DFT results

At the DFT-HSE06 level, the (C_N–Ti_Al) defect complex in wurtzite AlN [P6₃mc] (remark: C_N–Ti_Al(+4) may not be converged) shows a defect magnetic moment μ in the q = +4 state of 0 μB. At the r²SCAN+U+rVV10 level, the CrF₄(310) surface [C2/c] (terminated by F over F and 2 F) shows a specific surface energy of 0.3 J/m^2. At the DFT-r2SCAN level, the (10-11) surface of Nb2Mn3Ni [P63/mmc] (ending in 2 Mn over Ni and, on the other side, ending in Nb over NbMn) shows a mean surface energy γ of 2.34 J/m^2 and an isotropic part of the mean tensile surface stress of 0.9 N/m. According to r²SCAN+rVV10, the C₈H₁₂MgN₂O₈(010) surface [P2₁/c] (terminated by O (out of CO) over O, a half layer of H, C (out of CO), 2 C, 2 H, CH₃ON, MgO₂, CH₃ON, 2 H, 2 C, CO, O, 2 H, O, CO and 2 C, from the bulk band edges) has an electron affinity (EA) of 3.7 eV. At the DFT-HSE06 level, the (V_Si–Hᵢ) defect complex in O₄SiZr [I4₁/amd] (remark: the host may rearrange around v_Si–H_i(+1)) shows a defect magnetic moment μ in the q = +1 state of 0 μB. At the r²SCAN with HSE06 band edges level, the point defect F_O in Hf₂MgO₅ [Cmcm] (on the 8f position with (x, y, z) = (0, 0.05, 0.11)) shows a charge-state transition level (+/0) referenced to the VBM of 5.46 eV and a charge-state transition level (+/0) under the CBM of 1.00 eV. According to r²SCAN with HSE06 band edges, the point defect Li_Ca in Ca₂Ge₃O₈ [C2/m] (remark: further charges may be stable) has a ZPL energy for electron capture by the 0 charge state of 3.48 eV, a Franck-Condon shift dFC for capture of an electron by a center of charge 0 of 1.29 eV, a mean energy of the phonons coupled to electron capture by a center of charge 0 of 65 meV, a S (Huang–Rhys, lower bound) for e⁻ capture at q = 0 of 19.9, a classical CC-diagram barrier to nonradiative electron trapping by a defect of charge 0 of 0.93 eV and a photoluminescence peak energy for radiative recombination of a conduction-band electron with the defect in charge state 0 of 2.19 eV. According to r²SCAN+U, a neutral O vacancy in Sr3CoRuO6 [C2/c] (site 8f at 0.12 0.09 0.91, O-rich) has an E_form of 4.7 eV.